Relaxed structures from a DFT study of AlCl adsorbed on Al/Rh-terminated RhAl(110) precovered with 5.9 Al(CH3) per nm²

They can include metastable forms and reference structures, such as a clean host or a free molecule. Learned potentials proposed many of the starting structures, and made any amorphous part.

A slab (Al39C6ClH18Rh32), relaxed in rev-vdW-DF2 with the first 32 atoms held:
96
Lattice="10.3569 0 0 -3.4523 9.7646 0 0 0 25" pbc="T T F"
Rh 0.863 1.221 6
Al 3.452 1.221 6
Rh 6.042 1.221 6
Al 8.631 1.221 6
Al 0 3.662 6
Rh 2.589 3.662 6
Al 5.178 3.662 6
Rh 7.768 3.662 6
Rh -0.863 6.103 6
Al 1.726 6.103 6
Rh 4.315 6.103 6
Al 6.905 6.103 6
Al -1.726 8.544 6
Rh 0.863 8.544 6
Al 3.452 8.544 6
Rh 6.042 8.544 6
Al 0 0 8.114
Rh 2.589 0 8.114
Al 5.178 0 8.114
Rh 7.768 0 8.114
Rh -0.863 2.441 8.114
Al 1.726 2.441 8.114
Rh 4.315 2.441 8.114
Al 6.905 2.441 8.114
Al -1.726 4.882 8.114
Rh 0.863 4.882 8.114
Al 3.452 4.882 8.114
Rh 6.042 4.882 8.114
Rh -2.589 7.324 8.114
Al 0 7.324 8.114
Rh 2.589 7.324 8.114
Al 5.179 7.324 8.114
Rh 0.844 1.242 10.223
Al 3.45 1.222 10.201
Rh 6.064 1.202 10.223
Al 8.63 1.215 10.222
Al 0.002 3.66 10.22
Rh 2.562 3.673 10.223
Al 5.179 3.663 10.219
Rh 7.763 3.659 10.235
Rh -0.862 6.108 10.235
Al 1.731 6.105 10.222
Rh 4.318 6.107 10.248
Al 6.9 6.106 10.236
Al -1.727 8.544 10.219
Rh 0.888 8.529 10.223
Al 3.451 8.545 10.237
Rh 6.039 8.54 10.248
Al 5.097 0.057 12.347
Al 6.905 2.429 12.33
Rh 4.338 2.471 12.286
Al 3.466 4.861 12.3
Al 8.595 4.908 12.263
Al 0.012 7.327 12.329
Al 5.167 7.332 12.348
Rh -0.884 9.733 12.286
Al -3.427 9.759 12.3
Rh -0.857 2.438 12.419
Al 1.799 2.39 12.412
Rh 0.868 4.877 12.419
Rh 7.761 0.002 12.461
Rh 6.042 4.887 12.479
Rh 2.585 7.329 12.461
Rh 7.763 7.321 12.479
Al 5.101 3.461 14.32
Al -0.22 3.817 14.279
Al -1.561 8.684 14.32
Al 8.796 1.123 14.373
Al 1.872 5.98 14.373
Al 6.868 6.129 14.431
Al 3.251 8.686 14.386
Cl -1.222 4.524 16.081
C 9.192 0.965 16.304
C 5.095 3.1 16.254
C 2.149 5.658 16.304
C 6.321 6.511 16.285
H 5.394 7.113 16.257
C -1.218 8.808 16.253
C 2.834 8.983 16.293
H 4.628 2.12 16.445
H -0.43 9.555 16.44
H 6.294 0.294 16.526
H 2.083 4.586 16.548
H 1.833 8.595 16.536
H -0.181 1.395 16.55
H 3.131 6.024 16.643
H 5.733 9.68 16.636
H 6.119 3.081 16.663
H -0.884 7.842 16.668
H 4.529 3.856 16.819
H 7.075 7.089 16.839
H -2.111 9.117 16.818
H 8.445 1.508 16.905
H 6.107 5.6 16.86
H 1.379 6.171 16.903
H 3.547 8.496 16.976

A slab (Al39C6ClH18Rh32), relaxed in rev-vdW-DF2 with the first 32 atoms held:
96
Lattice="10.3569 0 0 -3.4523 9.7646 0 0 0 25" pbc="T T F"
Rh 0.863 1.221 6
Al 3.452 1.221 6
Rh 6.042 1.221 6
Al 8.631 1.221 6
Al 0 3.662 6
Rh 2.589 3.662 6
Al 5.178 3.662 6
Rh 7.768 3.662 6
Rh -0.863 6.103 6
Al 1.726 6.103 6
Rh 4.315 6.103 6
Al 6.905 6.103 6
Al -1.726 8.544 6
Rh 0.863 8.544 6
Al 3.452 8.544 6
Rh 6.042 8.544 6
Al 0 0 8.114
Rh 2.589 0 8.114
Al 5.178 0 8.114
Rh 7.768 0 8.114
Rh -0.863 2.441 8.114
Al 1.726 2.441 8.114
Rh 4.315 2.441 8.114
Al 6.905 2.441 8.114
Al -1.726 4.882 8.114
Rh 0.863 4.882 8.114
Al 3.452 4.882 8.114
Rh 6.042 4.882 8.114
Rh -2.589 7.324 8.114
Al 0 7.324 8.114
Rh 2.589 7.324 8.114
Al 5.179 7.324 8.114
Rh 0.839 1.237 10.22
Al 3.452 1.221 10.217
Rh 6.044 1.224 10.247
Al 8.632 1.22 10.231
Al -0.001 3.663 10.223
Rh 2.59 3.659 10.243
Al 5.178 3.657 10.238
Rh 7.76 3.659 10.245
Rh -0.838 6.096 10.22
Al 1.725 6.104 10.23
Rh 4.318 6.101 10.244
Al 6.903 6.103 10.214
Al -1.721 8.545 10.199
Rh 0.883 8.521 10.222
Al 3.45 8.545 10.225
Rh 6.021 8.561 10.221
Rh 2.609 0.03 12.282
Al 5.154 -0.001 12.299
Al 1.709 2.441 12.334
Al 6.919 2.427 12.34
Al -1.735 4.908 12.278
Al 3.471 4.863 12.299
Al 5.166 7.344 12.314
Rh 7.75 7.3 12.284
Al -3.371 9.713 12.345
Rh -0.86 2.438 12.444
Rh 0.857 4.894 12.434
Rh 2.578 7.32 12.443
Al -0.059 7.371 12.424
Rh 7.778 0 12.452
Rh 4.314 2.438 12.479
Rh 6.038 4.875 12.48
Al 3.277 1.067 14.32
Al 6.947 6.316 14.267
Al 8.829 1.092 14.38
Al 5.261 3.585 14.41
Al -0.207 3.815 14.361
Al 1.922 5.955 14.365
Al 3.302 8.646 14.372
C -0.673 4.194 16.243
C 2.429 5.549 16.233
C 9.233 0.857 16.295
C 2.934 0.957 16.253
C 5.544 3.322 16.34
Cl 6.706 6.793 16.342
C 2.889 8.87 16.291
H 2.362 4.467 16.43
H -0.656 5.277 16.447
H 3.462 5.869 16.443
H 2.278 0.096 16.463
H -0.12 1.245 16.527
H 5.989 2.327 16.509
H 8.673 3.827 16.481
H 1.875 8.51 16.526
H 6.407 0.159 16.6
H 2.423 1.865 16.617
H 5.768 9.554 16.564
H 3.853 0.843 16.848
H 6.213 4.078 16.774
H 8.519 1.38 16.95
H 4.598 3.349 16.902
H 3.595 8.303 16.918
H 0.02 3.715 16.952
H 1.776 6.051 16.965

A slab (Al39C6ClH18Rh32), relaxed in rev-vdW-DF2 with the first 32 atoms held:
96
Lattice="10.3569 0 0 -3.4523 9.7646 0 0 0 25" pbc="T T F"
Rh 0.863 1.221 6
Al 3.452 1.221 6
Rh 6.042 1.221 6
Al 8.631 1.221 6
Al 0 3.662 6
Rh 2.589 3.662 6
Al 5.178 3.662 6
Rh 7.768 3.662 6
Rh -0.863 6.103 6
Al 1.726 6.103 6
Rh 4.315 6.103 6
Al 6.905 6.103 6
Al -1.726 8.544 6
Rh 0.863 8.544 6
Al 3.452 8.544 6
Rh 6.042 8.544 6
Al 0 0 8.114
Rh 2.589 0 8.114
Al 5.178 0 8.114
Rh 7.768 0 8.114
Rh -0.863 2.441 8.114
Al 1.726 2.441 8.114
Rh 4.315 2.441 8.114
Al 6.905 2.441 8.114
Al -1.726 4.882 8.114
Rh 0.863 4.882 8.114
Al 3.452 4.882 8.114
Rh 6.042 4.882 8.114
Rh -2.589 7.324 8.114
Al 0 7.324 8.114
Rh 2.589 7.324 8.114
Al 5.179 7.324 8.114
Rh 0.881 1.198 10.223
Al 3.45 1.222 10.228
Rh 6.019 1.238 10.221
Al 8.632 1.217 10.203
Al 0 3.661 10.216
Rh 2.591 3.666 10.247
Al 5.177 3.658 10.227
Rh 7.742 3.676 10.221
Rh -0.861 6.102 10.243
Al 1.728 6.102 10.24
Rh 4.311 6.098 10.242
Al 6.904 6.104 10.218
Al -1.725 8.549 10.226
Rh 0.864 8.544 10.243
Al 3.45 8.546 10.216
Rh 6.07 8.536 10.219
Al 5.172 0.015 12.328
Al 1.697 2.443 12.295
Rh -0.845 2.47 12.284
Al 3.464 4.872 12.338
Al 8.622 4.877 12.315
Al 0.026 7.311 12.303
Al 5.156 7.357 12.275
Rh 4.29 9.734 12.29
Rh 2.576 0.001 12.447
Al 10.29 0.048 12.425
Al 6.984 2.38 12.35
Rh 6.043 4.872 12.435
Rh -2.587 7.342 12.426
Rh 4.326 2.442 12.455
Rh 0.863 4.882 12.48
Rh 2.588 7.323 12.475
Al -0.191 3.527 14.32
Al 6.732 6.234 14.29
Al 3.521 8.755 14.332
Al 3.272 1.347 14.369
Al 5.366 3.537 14.386
Al 1.817 6.04 14.404
Al -1.539 8.41 14.373
C -0.586 3.443 16.246
C 3.313 9.202 16.236
C 2.828 1.626 16.274
C 5.735 3.326 16.311
C 2.129 5.852 16.339
Cl 6.072 6.783 16.264
C -1.058 8.05 16.257
H 8.959 2.718 16.416
H 2.274 9.517 16.438
H 7.426 0.279 16.498
H 1.832 1.221 16.512
H 2.83 2.699 16.524
H 3.211 5.911 16.542
H -1.065 6.969 16.469
H -0.058 8.441 16.502
H 5.739 2.265 16.602
H 6.711 3.757 16.578
H -0.914 4.42 16.642
H 1.757 4.896 16.735
H 0.278 3.122 16.846
H 3.548 1.137 16.949
H 4.979 3.84 16.926
H 1.646 6.658 16.913
H 3.542 8.364 16.909
H -1.777 8.514 16.95

A slab (Al39C6ClH18Rh32), relaxed in rev-vdW-DF2 with the first 32 atoms held:
96
Lattice="10.3569 0 0 -3.4523 9.7646 0 0 0 25" pbc="T T F"
Rh 0.863 1.221 6
Al 3.452 1.221 6
Rh 6.042 1.221 6
Al 8.631 1.221 6
Al 0 3.662 6
Rh 2.589 3.662 6
Al 5.178 3.662 6
Rh 7.768 3.662 6
Rh -0.863 6.103 6
Al 1.726 6.103 6
Rh 4.315 6.103 6
Al 6.905 6.103 6
Al -1.726 8.544 6
Rh 0.863 8.544 6
Al 3.452 8.544 6
Rh 6.042 8.544 6
Al 0 0 8.114
Rh 2.589 0 8.114
Al 5.178 0 8.114
Rh 7.768 0 8.114
Rh -0.863 2.441 8.114
Al 1.726 2.441 8.114
Rh 4.315 2.441 8.114
Al 6.905 2.441 8.114
Al -1.726 4.882 8.114
Rh 0.863 4.882 8.114
Al 3.452 4.882 8.114
Rh 6.042 4.882 8.114
Rh -2.589 7.324 8.114
Al 0 7.324 8.114
Rh 2.589 7.324 8.114
Al 5.179 7.324 8.114
Rh 0.861 1.221 10.243
Al 3.454 1.22 10.231
Rh 6.014 1.231 10.22
Al 8.632 1.22 10.216
Al -0.001 3.662 10.241
Rh 2.588 3.664 10.243
Al 5.178 3.658 10.222
Rh 7.771 3.665 10.247
Rh -0.865 6.098 10.247
Al 1.727 6.101 10.216
Rh 4.341 6.086 10.221
Al 6.904 6.103 10.228
Al -1.723 8.546 10.222
Al 3.448 8.547 10.198
Rh 6.066 8.525 10.221
Rh 0.844 8.567 10.22
Rh 7.789 0.028 12.279
Al 6.917 2.41 12.292
Al 1.704 2.457 12.297
Al 3.467 4.881 12.328
Al 8.628 4.885 12.334
Al 0.034 7.322 12.29
Rh 2.57 7.295 12.279
Al 5.09 7.386 12.339
Al -3.447 9.752 12.329
Rh 2.601 0 12.441
Rh 4.319 2.429 12.442
Rh 6.037 4.881 12.444
Rh -2.589 7.328 12.443
Al 1.79 9.719 12.426
Rh -0.863 2.439 12.483
Rh 0.865 4.883 12.483
Al 8.552 0.993 14.322
Al 6.728 6.229 14.315
Al 1.919 6.251 14.322
Al 3.246 1.365 14.365
Al 5.359 3.522 14.372
Al -0.068 3.711 14.408
Al -1.53 8.417 14.371
C 8.58 0.584 16.245
C 2.712 1.738 16.234
C 2.326 6.353 16.242
C 5.764 3.173 16.273
C -0.344 3.9 16.349
C -1.053 8.144 16.268
H 1.697 1.361 16.439
H 2.717 2.82 16.441
Cl 6.249 6.575 16.373
H 3.057 7.16 16.414
H 4.58 9.41 16.423
H 5.704 2.099 16.508
H 6.774 3.527 16.533
H -1.266 4.485 16.521
H -1.048 7.073 16.523
H -0.06 8.56 16.498
H 9.612 0.433 16.605
H 2.783 5.416 16.605
H 0.478 4.434 16.846
H 8.125 1.373 16.862
H -0.474 2.933 16.855
H 5.063 3.702 16.936
H 1.44 6.553 16.863
H -1.782 8.626 16.939
H 3.385 1.266 16.966

A slab (Al38C6H18Rh32), relaxed in rev-vdW-DF2 with the first 32 atoms held:
94
Lattice="10.3569 0 0 -3.4523 9.7646 0 0 0 25" pbc="T T F"
Rh 0.863 1.221 6
Al 3.452 1.221 6
Rh 6.042 1.221 6
Al 8.631 1.221 6
Al 0 3.662 6
Rh 2.589 3.662 6
Al 5.178 3.662 6
Rh 7.768 3.662 6
Rh -0.863 6.103 6
Al 1.726 6.103 6
Rh 4.315 6.103 6
Al 6.905 6.103 6
Al -1.726 8.544 6
Rh 0.863 8.544 6
Al 3.452 8.544 6
Rh 6.042 8.544 6
Al 0 0 8.114
Rh 2.589 0 8.114
Al 5.178 0 8.114
Rh 7.768 0 8.114
Rh -0.863 2.441 8.114
Al 1.726 2.441 8.114
Rh 4.315 2.441 8.114
Al 6.905 2.441 8.114
Al -1.726 4.882 8.114
Rh 0.863 4.882 8.114
Al 3.452 4.882 8.114
Rh 6.042 4.882 8.114
Rh -2.589 7.324 8.114
Al 0 7.324 8.114
Rh 2.589 7.324 8.114
Al 5.179 7.324 8.114
Rh 0.866 1.226 10.195
Al 3.448 1.224 10.205
Rh 6.062 1.199 10.224
Al 8.633 1.222 10.224
Al 0.003 3.66 10.207
Rh 2.585 3.657 10.195
Al 5.179 3.661 10.223
Rh 7.749 3.685 10.227
Rh -0.891 6.113 10.227
Al 1.725 6.1 10.224
Al -1.725 8.544 10.223
Rh 0.89 8.532 10.224
Rh 4.319 6.107 10.251
Al 6.907 6.101 10.255
Al 3.451 8.545 10.252
Rh 6.039 8.539 10.251
Al 0.02 0.016 12.314
Al 6.912 2.439 12.311
Rh 9.492 2.416 12.29
Rh 4.321 2.467 12.288
Rh 0.886 4.892 12.29
Al 3.444 4.858 12.314
Al 0.004 7.317 12.311
Al 5.169 7.33 12.344
Rh -0.886 9.75 12.287
Al 5.102 0.054 12.383
Al -1.657 4.833 12.424
Rh 7.759 0.004 12.482
Al 1.728 2.44 12.481
Rh 6.052 4.88 12.483
Rh -2.583 7.315 12.483
Rh 2.583 7.33 12.482
Al 8.793 1.379 14.314
Al 5.087 3.45 14.314
Al 1.63 5.897 14.314
Al -1.557 8.701 14.314
Al 6.843 6.147 14.404
Al 3.348 8.618 14.403
C 9.053 1.561 16.257
C 4.997 3.132 16.254
C 1.546 5.591 16.257
C -1.286 8.892 16.254
H 4.725 2.079 16.435
H -0.405 2.169 16.448
H 1.272 4.541 16.447
C 6.636 6.293 16.359
C 3.145 8.761 16.357
H -0.384 9.499 16.435
H 6.658 0.044 16.689
H 8.198 2.075 16.727
H 4.218 3.756 16.723
H 5.67 5.885 16.695
H 0.775 6.226 16.727
H 6.702 7.339 16.696
H 2.178 8.355 16.69
H -2.134 9.418 16.723
H 9.173 0.594 16.77
H 5.944 3.34 16.776
H 2.497 5.8 16.77
H -1.167 7.93 16.776
H 7.427 5.731 16.885
H 3.936 8.202 16.886
